| crystal | space group | functional | result |
|---|---|---|---|
| monoclinic BaCrS3 | Cm | r²SCAN | nearest-neighbour Cr–S distance 2.32 angstrom; nearest-neighbour Ba–S distance 3.20 angstrom |
| hexagonal MgNi3Si2 | P63/mmc | r²SCAN | nearest-neighbour Ni–Si distance 2.28 angstrom; nearest-neighbour Mg–Ni distance 2.68 angstrom |